DFT results

When cubic WMn2Si (No. 225) is calculated with LDA, the single-crystal elastic constant C44 is 138.9 GPa, the Poisson's ratio (Voigt–Reuss–Hill average) is 0.302, the longitudinal sound speed in the polycrystalline material is 6.615 km/s, the transverse acoustic velocity v_T in polycrystalline form is 3.521 km/s and the θ_D from the mean sound velocity is 518.0 K.